Computed values

Task: estimate the GFN1-xTB (tight binding) result for GeSi4C [Imm2] (+1.6% uniaxial strain parallel to [010]).
Answer: energy relative to the unstrained cell 2.138 meV/atom and uniaxial stress, positive in tension 2.316 GPa

Task: estimate the hybrid DFT (HSE06) result for MoCoGaC [P-6m2].
Answer: bulk modulus 215 GPa

Task: estimate the HISS result for Cu2Cr3TaS8 [R-3m] (120° spin configuration).
Answer: net magnetic moment 0.00 μB per atom

Q: What does DFT (PBEsol) give for Mg2AgGaSeO3 [Cm]?
A: The shear modulus (Hill average) is 24.54 GPa, the Young's modulus (Hill average) is 67.31 GPa, the Poisson's ratio (Hill average) is 0.371, the longitudinal speed of sound in a polycrystal is 4.909 km/s and the transverse speed of sound in a polycrystal is 2.220 km/s.

Q: What does DFT (r2SCAN) give for BaSrYFeO6 [F-43m]?
A: The volume is 13.4 Å³ per atom.

Task: estimate the DFT (r2SCAN) result for Nb2MoO8 [Cmm2] (constrained to the V2MoO8 lattice).
Answer: computed band gap 1.89 eV

Q: What does SevenNet-0 (machine-learned potential) give for Ba2CuCl6 [I4/mmm] (remark: without LO-TO splitting)?
A: The highest zone-center phonon frequency is 345 cm⁻¹.

Task: estimate the hybrid DFT (HSE06) result for ordered MgSn0.5Si0.5N2 [I-42m].
Answer: computed smallest direct gap 3.264 eV and hole mass (harmonic mean over directions) 1.319 m_e